crystal	symmetry	case	theory	remark	result
BaSi2	P4332	+1.2% biaxial strain in the (001) plane	PBEsol	-	strain energy 1.996 meV atom⁻¹; mean in-plane stress σ∥ (positive = tensile) 1.070 GPa
MgCu4Sn	F-43m	-2.25% uniaxial strain along [001]	MACE-MPA-0 (machine-learned potential)	-	strain energy 1.969 meV atom⁻¹; uniaxial tensile stress (negative in compression) -1.899 GPa
L12 TiCo3	Pm-3m	+3% biaxial strain in the (110) plane	LDA	doubtful	strain energy 28.38 meV atom⁻¹; mean in-plane stress σ∥ (positive = tensile) 13.61 GPa
hafnium telluride (Hf5Te4)	No. 87	-0.5% (001) biaxial strain	PET-MAD-S 1.6 (machine-learned potential)	-	strain energy 0.501 meV atom⁻¹; mean in-plane stress σ∥ (positive = tensile) -0.694 GPa
hafnium mononitride	No. 189	-1.5% (0001) biaxial strain	SOGGA	-	strain energy 9.096 meV atom⁻¹; mean in-plane stress σ∥ (positive = tensile) -7.816 GPa
Mo4AuGeC2	P-6m2	-1.6% uniaxial strain along [11-20]	PET-OMAD-S (machine-learned potential)	-	strain energy 2.324 meV atom⁻¹; uniaxial tensile stress (negative in compression) -3.370 GPa
lanthanum niobium oxide (La3NbO7)	No. 63	+1.6% [010] uniaxial strain	r2SCAN	-	strain energy 1.438 meV atom⁻¹; uniaxial tensile stress (negative in compression) 2.155 GPa
barium yttrium silver selenide (BaYAgSe3)	No. 63	-2% (001) biaxial strain	PBEsol	-	strain energy 7.869 meV atom⁻¹; mean in-plane stress σ∥ (positive = tensile) -2.380 GPa
KInS2	Pna21	+2% biaxial strain in the (100) plane, other dimensions held	r2SCAN	-	strain energy 5.145 meV atom⁻¹; mean in-plane stress σ∥ (positive = tensile) 1.450 GPa
ordered Mg0.75Zn0.25O	No. 47	-1% (100) biaxial strain	rigid-ion Morse (force field)	-	strain energy 2.096 meV atom⁻¹; mean in-plane stress σ∥ (positive = tensile) -3.615 GPa
PdPtGeSi	No. 6	+2% [001] uniaxial strain, lateral dimensions fixed	SevenNet-l3i5 (machine-learned potential)	-	strain energy 3.433 meV atom⁻¹; uniaxial tensile stress (negative in compression) 3.352 GPa
Fe-Co-Pd compound Fe10CoPd	No. 12	+1% [010] uniaxial strain	EAM (force field)	-	strain energy 0.402 meV atom⁻¹; uniaxial tensile stress (negative in compression) 1.098 GPa
Rh-Ru-Al compound Rh2RuAl4	No. 160	+1% (0001) biaxial strain	PET-OMat-S (machine-learned potential)	-	strain energy 2.605 meV atom⁻¹; mean in-plane stress σ∥ (positive = tensile) 2.753 GPa
rubidium potassium zinc phosphide (Rb2K2ZnP2)	No. 166	+1.2% [1-100] uniaxial strain	PBEsol	-	strain energy 0.344 meV atom⁻¹; uniaxial tensile stress (negative in compression) 0.289 GPa
BaSe2Mo2O11	Cmc21	+1.5% biaxial strain in the (010) plane	optB88-vdW	-	strain energy 2.299 meV atom⁻¹; mean in-plane stress σ∥ (positive = tensile) 1.676 GPa
manganese iron indium oxide (Mn6FeInO2)	No. 225	-1.2% (001) biaxial strain	SevenNet-0 (machine-learned potential)	-	strain energy 3.384 meV atom⁻¹; mean in-plane stress σ∥ (positive = tensile) -2.753 GPa
dicesium uranyl tetrachloride	No. 12	+1.5% (001) biaxial strain	SevenNet-0+D3(BJ) (machine-learned potential)	-	strain energy 0.873 meV atom⁻¹; mean in-plane stress σ∥ (positive = tensile) 0.308 GPa
sodium octafluorotantalate	No. 15	+2% (100) biaxial strain	PBEsol	-	strain energy 1.643 meV atom⁻¹; mean in-plane stress σ∥ (positive = tensile) 1.335 GPa
magnesium lead tin telluride (MgPbSnTe3)	No. 156	+1.5% [0001] uniaxial strain	PBEsol	-	strain energy 0.749 meV atom⁻¹; uniaxial tensile stress (negative in compression) 0.622 GPa
Ag3NO3Se	No. 161	+1.5% [1-100] uniaxial strain, lateral dimensions fixed	r2SCAN	-	strain energy 0.538 meV atom⁻¹; uniaxial tensile stress (negative in compression) 1.108 GPa
B2 AlIr	-	+1.5% [001] uniaxial strain	PET-OMAD-S (machine-learned potential)	-	strain energy 2.095 meV atom⁻¹; uniaxial tensile stress (negative in compression) 3.222 GPa
CaB2F8	No. 164	(0001) biaxial strain, ε∥ = +1.6%, ε⊥ = 0	rev-vdW-DF2	-	strain energy 0.833 meV atom⁻¹; mean in-plane stress σ∥ (positive = tensile) 1.535 GPa
Mn-Co-Ni compound Mn3Co2Ni7	No. 47	-2.25% [100] uniaxial strain	PET-OMat-S (machine-learned potential)	-	strain energy 1.979 meV atom⁻¹; uniaxial tensile stress (negative in compression) -2.435 GPa
scandium copper carbide (Sc2CuC2)	No. 12	-2% [001] uniaxial strain	PET-OMat-S (machine-learned potential)	doubtful: it relaxed to a cell whose proportions differ from the given one's by over 8%	strain energy 1.410 meV atom⁻¹; uniaxial tensile stress (negative in compression) -1.872 GPa